rev-vdW-DF2 predicts that rhombohedral NOF3 [R3m, #160] has a ρ of 1.83 g/cm3 and an E_compound − E_competing phases of 11 meV atom⁻¹.